monoclinic Bi2CuMnO6 (bismuth copper manganese oxide) (C2, No. 5) by r2SCAN+U shifted to the HSE06 gap => calculated onset–gap separation (E_onset − E_gap) 0.34 eV, direct optical absorption onset E_onset at 10 μm⁻¹ 2.76 eV, α_dir(589 nm) 0.00 per μm, limiting efficiency of a 0.5-micrometre-thick solar cell based on the direct absorption spectrum 12.8 %
Ba2CeZnSe5 (Cmc21) by r2SCAN+rVV10 shifted to the HSE06 gap => calculated onset–gap separation (E_onset − E_gap) 0.49 eV, direct optical absorption onset E_onset at 10 μm⁻¹ 2.45 eV, α_dir(589 nm) 2.0 per μm, limiting efficiency of a 0.5-micrometre-thick solar cell based on the direct absorption spectrum 17.1 %
monoclinic K2TlUCl8 (potassium thallium uranium chloride) (P2/m, No. 10) by r2SCAN+U shifted to the HSE06 gap => calculated onset–gap separation (E_onset − E_gap) 0.11 eV, direct optical absorption onset E_onset at 10 μm⁻¹ 2.41 eV, α_dir(589 nm) 2.8 per μm, limiting efficiency of a 0.5-micrometre-thick solar cell based on the direct absorption spectrum 24.2 %
CsFe2SnBr8 (P1) by r2SCAN+U+rVV10 shifted to the HSE06 gap => calculated onset–gap separation (E_onset − E_gap) 0.03 eV, direct optical absorption onset E_onset at 10 μm⁻¹ 2.25 eV, α_dir(589 nm) 1.9 per μm, limiting efficiency of a 0.5-micrometre-thick solar cell based on the direct absorption spectrum 22.3 %
monoclinic Cl4 Cs1 F1 (C2/m, No. 12) by r2SCAN+rVV10 shifted to the HSE06 gap => calculated onset–gap separation (E_onset − E_gap) 0.06 eV, direct optical absorption onset E_onset at 10 μm⁻¹ 3.92 eV, α_dir(589 nm) 0.00 per μm, limiting efficiency of a 0.5-micrometre-thick solar cell based on the direct absorption spectrum 0.1 %
YbRe2O8 (P-3m1) by r2SCAN+rVV10 shifted to the HSE06 gap => calculated onset–gap separation (E_onset − E_gap) 0.03 eV, direct optical absorption onset E_onset at 10 μm⁻¹ 1.25 eV, α_dir(589 nm) 37 per μm, limiting efficiency of a 0.5-micrometre-thick solar cell based on the direct absorption spectrum 26.2 %
monoclinic C6H6N4O4 (Cc, No. 9) by r2SCAN+rVV10 shifted to the HSE06 gap => calculated onset–gap separation (E_onset − E_gap) 0.09 eV, direct optical absorption onset E_onset at 10 μm⁻¹ 2.34 eV, α_dir(589 nm) 0.00 per μm, limiting efficiency of a 0.5-micrometre-thick solar cell based on the direct absorption spectrum 14.3 %
orthorhombic Br2 I2 K2 Ni1 (Fmmm, No. 69) by r2SCAN+U+rVV10 shifted to the HSE06 gap => calculated onset–gap separation (E_onset − E_gap) 0.43 eV, direct optical absorption onset E_onset at 10 μm⁻¹ 3.15 eV, α_dir(589 nm) 0.00 per μm, limiting efficiency of a 0.5-micrometre-thick solar cell based on the direct absorption spectrum 8.8 %